Computed values

C9H18Cl2N6OS [P-1] by r2SCAN+rVV10 → E_above_hull 176 meV/atom, cohesive energy 4.28 eV atom⁻¹, calculated density 1.50 g/cm^3